Calculated properties

ordered Mg0.5Zn0.5Se (No. 115), As-on-Zn substitution, an ordered alloy, in the growth that favours it most, with chemical potentials relative to the elements of 0 eV for As and -1.43 eV for Zn / r²SCAN+rVV10 with HSE06 band edges (remark: not checked against measurements) / formation energy at the VBM for charge state +2 -0.30 eV / formation energy at the VBM for charge state +1 -0.09 eV / formation energy at the VBM for charge state 0 1.75 eV / formation energy at the VBM for charge state -1 4.13 eV / formation energy at the VBM for charge state -2 7.28 eV / midgap formation energy 1.39 eV
ordered GeSe0.75S0.25 (No. 2), Bi-on-Se substitution, an ordered alloy, on the 2i site with 3 Ge neighbours at a mean 2.57 Å, in the growth that favours it most, with chemical potentials relative to the elements of -0.37 eV for Bi and -0.48 eV for Se / r²SCAN+rVV10 with HSE06 band edges (remark: not checked against measurements) / formation energy at the VBM for charge state +3 2.13 eV / formation energy at the VBM for charge state 0 2.01 eV / formation energy at the VBM for charge state -1 2.33 eV / midgap formation energy 1.60 eV